First-principles data

DFT (PBEsol) gives a (10-10) slab of hexagonal Y2MnGa3 [P63/mmc, no. 194] (film 4.8 angstroms in thickness) a surface formation energy of 1.23 J/m2. PBEsol+DMFT predicts that tungsten substituting for titanium in tetragonal TiMn3Ir2Al2 [P-4m2, no. 115] (1 in every 4 substituted) has a largest screened d-shell local moment in the paramagnetic phase of 2.713 μB and a max. d-shell μ_inst of 3.063 μB.